Calculated properties

Q: What does r2SCAN give for Au<sub>3</sub>InSb<sub>2</sub> (Cmcm) (uniaxial [100] strain of -1%)?
A: The longest distance from In to its first shell of neighbours is 2.886 Å and the mean transverse strain is 0.385 %.

Q: What does r2SCAN give for Cu4InGaAl2S8 (Amm2) (+2% uniaxial strain along [100])?
A: The longest distance from In to its first shell of neighbours is 2.474 Å and the mean transverse strain is -0.614 %.

Q: What does PBEsol give for EuInZn (Imm2)?
A: The longest distance from In to its first shell of neighbours is 3.395 Å.

Task: estimate the PBEsol result for As<sub>2</sub>GaIn<sub>3</sub>Sb<sub>2</sub> (Fmm2) ((001) in-plane biaxial strain of -0.75%).
Answer: longest distance from In to its first shell of neighbours 2.778 Å and strain normal to the (001) plane 0.796 %

Q: What does HSE06 give for brownmillerite-type In<sub>2</sub>O<sub>5</sub>Sr<sub>2</sub>?
A: The longest distance from In to its first shell of neighbours is 2.265 Å.

Q: What does HSE06+D3 give for InS<sub>2</sub>Sb<sub>3</sub>Te<sub>4</sub> (Pm) ((001) in-plane biaxial strain of +1%)?
A: The longest distance from In to its first shell of neighbours is 3.548 Å and the strain normal to the (001) plane is -1.130 %.

Q: What does r2SCAN give for In4Te3 (Pnnm) (-4.5% biaxial strain in the (100) plane)?
A: The longest distance from In to its first shell of neighbours is 3.393 Å and the strain normal to the (100) plane is 2.958 %.

Task: estimate the r2SCAN result for Ca<sub>2</sub>InLaS<sub>4</sub> (P2/m) ((001) in-plane biaxial strain of -1.2%).
Answer: longest distance from In to its first shell of neighbours 3.080 Å and strain normal to the (001) plane 1.149 %

Task: estimate the PBEsol result for Fe3In4 (C2/m) (at 12 GPa).
Answer: longest distance from In to its first shell of neighbours 2.824 Å and change in volume -11.56 %

Q: What does r2SCAN give for In<sub>2</sub>LuNi (Cmcm)?
A: The longest distance from In to its first shell of neighbours is 3.365 Å.

Q: What does r2SCAN give for InS (Pnnm)?
A: The longest distance from In to its first shell of neighbours is 2.801 Å.

Q: What does HSE06 give for AlAs<sub>7</sub>Ga<sub>2</sub>In<sub>4</sub> (C2) ((001) in-plane biaxial strain of -1.6%)?
A: The longest distance from In to its first shell of neighbours is 2.623 Å and the strain normal to the (001) plane is 1.457 %.

Q: What does r2SCAN give for Cu4In4Se7S (Imm2) (-3.6% uniaxial strain along [010])?
A: The longest distance from In to its first shell of neighbours is 2.615 Å and the mean transverse strain is 1.170 %.

Q: What does r2SCAN give for CdCu<sub>2</sub>In<sub>2</sub>Se<sub>5</sub> (Cm) ((001) in-plane biaxial strain of +0.8%)?
A: The longest distance from In to its first shell of neighbours is 2.654 Å and the strain normal to the (001) plane is -1.022 %.

Q: What does r2SCAN give for Ba3In2Bi4 (C2/m) (+1.5% uniaxial strain along [001])?
A: The longest distance from In to its first shell of neighbours is 3.096 Å and the mean transverse strain is -0.454 %.

Q: What does r2SCAN give for AgAu<sub>5</sub>In<sub>4</sub>Sb<sub>4</sub> (P-1) (at a pressure of 3 GPa)?
A: The longest distance from In to its first shell of neighbours is 2.887 Å and the change in volume is -3.782 %.

Task: estimate the r2SCAN result for BInIr<sub>2</sub> (Cmcm).
Answer: longest distance from In to its first shell of neighbours 2.936 Å

Task: estimate the r2SCAN result for In<sub>5</sub>P<sub>3</sub>Sb<sub>2</sub> (Imm2) ((001) in-plane biaxial strain of +3%).
Answer: longest distance from In to its first shell of neighbours 2.867 Å and strain normal to the (001) plane -3.365 %

Task: estimate the r2SCAN result for In<sub>2</sub>Ni<sub>5</sub> (Cccm) ((001) in-plane biaxial strain of +3%).
Answer: longest distance from In to its first shell of neighbours 2.790 Å and strain normal to the (001) plane -2.487 %

Q: What does r2SCAN give for Ge<sub>2</sub>In<sub>4</sub>La<sub>3</sub> (C2/m) ((001) in-plane biaxial strain of +1.5%)?
A: The longest distance from In to its first shell of neighbours is 2.828 Å and the strain normal to the (001) plane is -0.359 %.

Task: estimate the r2SCAN result for Au<sub>2</sub>InPd<sub>7</sub>Sn<sub>2</sub> (Cm) (at a pressure of 10 GPa).
Answer: longest distance from In to its first shell of neighbours 3.029 Å and change in volume -5.801 %

Task: estimate the PBEsol result for In4SiS4 (Cc) (+2% uniaxial strain along [010]).
Answer: longest distance from In to its first shell of neighbours 3.632 Å and mean transverse strain -0.734 %

Task: estimate the r2SCAN result for In<sub>2</sub>O<sub>7</sub>Si<sub>2</sub> (P2<sub>1</sub>/m) (uniaxial [100] strain of -0.75%).
Answer: longest distance from In to its first shell of neighbours 2.528 Å and mean transverse strain 0.269 %

Task: estimate the r2SCAN result for AsGaIn<sub>2</sub>P<sub>2</sub> (Immm) (at a pressure of 15 GPa).
Answer: longest distance from In to its first shell of neighbours 2.698 Å and change in volume -12.41 %